amorphous Al2O3 on the (-201) surface of β-Ga2O3, O vacancy with added 2 H (charge +2; 0.6 Å into the amorphous Al2O3 from the interface; nearest its centre are H at 0.8 Å, H at 1.5 Å and Al at 2.1 Å) in a stack by PBEsol on HSE06 geometries (remark: atoms' shifts narrowly missed their lab check; one small model of the interface; the glass has partly ordered; atoms move off their sites) -> initial-state Al 2p binding-energy shift caused by the defect (one atom 2.1 Å from the defect's centre) 0.57 eV, initial-state O 1s binding-energy shift caused by the defect (one atom 2.2 Å from the defect's centre) 1.24 eV, initial-state Al 2p binding-energy shift caused by the defect (one atom 2.4 Å from the defect's centre) 1.21 eV, initial-state O 1s binding-energy shift caused by the defect (one atom 2.5 Å from the defect's centre) 0.99 eV, initial-state O 1s binding-energy shift caused by the defect (one atom 2.6 Å from the defect's centre) 0.59 eV, initial-state Al 2p binding-energy shift caused by the defect (one atom 2.7 Å from the defect's centre) 0.79 eV